First-principles data

[AM05] SrMn2SiGe (Cmcm): energy of formation = -0.31 eV per atom
[r²SCAN] Sr4RuO6 (R-3c): energy of formation = -2.62 eV per atom
[r2SCAN+SOC] Al4Ca2CuPd (Amm2) (remark: doubtful: it includes the strain energy of another functional's geometry): energy of formation = -0.54 eV per atom
[r2SCAN+SOC] Ba4PtP (C2/c) (remark: doubtful: it includes the strain energy of another functional's geometry): energy of formation = -0.78 eV per atom
[rev-vdW-DF2] AlCaPt2Sc (I-4m2) (remark: doubtful: it includes the strain energy of another functional's geometry): energy of formation = -1.04 eV per atom
[PET-OMat-S (machine-learned potential)] NbRhSe2Te2 (Pm), 2D slab, 1 layer (remark: doubtful: it includes the strain energy of another functional's geometry): energy of formation = -0.53 eV per atom
[r²SCAN] In4RhSc5 (P4/mmm): energy of formation = -0.67 eV per atom
[r²SCAN] BiCaRh (Pnma): energy of formation = -0.65 eV per atom
[r²SCAN] ordered Hf0.125Zr0.875N (P-6m2): energy of formation = -1.90 eV per atom
[GGA-PBEsol] Sc4In2O (I4/mmm): energy of formation = -1.18 eV per atom
[GGA-PBEsol] CuPZr3 (Cmcm): energy of formation = -0.64 eV per atom
[r²SCAN] Cu8Pt2Ti (Cm): energy of formation = -0.16 eV per atom
[r²SCAN] ordered PtS0.5SeTe0.5 (P2_1) (remark: doubtful: it includes the strain energy of another functional's geometry): energy of formation = -0.32 eV per atom
[r2SCAN+SOC] HfNSc (P3m1) (remark: doubtful: it includes the strain energy of another functional's geometry): energy of formation = -1.36 eV per atom
[PET-OMAD-S (machine-learned potential)] V4W3 (I4/mmm): energy of formation = -0.06 eV per atom
[SCAN] Li2SeO4 (P4122): energy of formation = -1.48 eV per atom [measured: Li2SeO4 (R-3): formation enthalpy -1127.7 kJ/mol (single crystal, 298.15 K, solution calorimetry)]
[PET-OMat-S (machine-learned potential)] In2NiRh4Zn (P4/mmm): energy of formation = -0.26 eV per atom
[PET-OMat-S (machine-learned potential)] MgBePbGeP4 (I-4): energy of formation = -0.18 eV per atom
[LDA] MoSe6VW (Cm), 2D slab, 1 layer (remark: doubtful: it includes the strain energy of another functional's geometry): energy of formation = -0.57 eV per atom
[TM] In6Ga2TeSe7 (Cm), sheet, 1 layer (remark: doubtful: it includes the strain energy of another functional's geometry): energy of formation = -0.44 eV per atom
[r²SCAN] CMg2Ni4 (I4_1/amd): energy of formation = -0.15 eV per atom
[r²SCAN] Ga2In2V (Fmmm): energy of formation = -0.05 eV per atom
[LDA] FSeTl3 (P2_1/m) (remark: doubtful: it includes the strain energy of another functional's geometry): energy of formation = -0.80 eV per atom
[HSE06] As4BGa7Sb4 (Amm2): energy of formation = -0.23 eV per atom
[OFR2] Bi2InTi5 (I4/mcm) (remark: doubtful: it includes the strain energy of another functional's geometry): energy of formation = -0.22 eV per atom
[vdW-DF-cx] CHf2Ru6 (Fm-3m) (remark: doubtful: it includes the strain energy of another functional's geometry): energy of formation = -0.35 eV per atom
[r2SCAN+D3(BJ)] TaV3Te8 (R-3m): energy of formation = -0.43 eV per atom
[HSE06] CeAgSi2 (Cmcm) (remark: doubtful: it includes the strain energy of another functional's geometry): energy of formation = -0.74 eV per atom
[MACE-MPA-0+D3(BJ) (machine-learned potential)] ordered Al0.75In0.25O (Amm2): energy of formation = -2.26 eV per atom
[BEEF-vdW] FeLaSi2 (Cmcm) (remark: doubtful: it includes the strain energy of another functional's geometry): energy of formation = -0.62 eV per atom
[GGA-PBEsol] MoNbPd4 (Pmmm): energy of formation = -0.30 eV per atom
[AM05] Cd2OSe (I-42d) (remark: doubtful: it includes the strain energy of another functional's geometry): energy of formation = -0.74 eV per atom